First-principles data

1. HfNi2Zn intermetallic [P4/mmm, No. 123]: rVV10 density of electronic states g(E) within roughly 0.2 eV on either side of the Fermi level 0.656 states/eV per atom, average electron speed at the Fermi level 4.002 10⁵ m/s, Voigt–Reuss–Hill shear modulus 49.03 GPa, VRH-averaged elastic modulus E 131.6 GPa, single-crystal elastic constant C11 177.5 GPa, single-crystal elastic constant C12 118.4 GPa